Simulation summary

- gallium(III) nitride (GaN), complex of fluorine substituting for nitrogen and manganese substituting for gallium (F_N–Mn_Ga), charge -1, spin 5/2, about C1 symmetry, nucleus: Ga with 4 N at 1.92 to 1.95 Å, 3.24 Å from the atom with the most spin: DD-PBE0 on HSE06 geometries quadrupole coupling eQVzz/h of ⁶⁹Ga -9.25 MHz, net spin on the atom (in its Voronoi cell) 0.009 electrons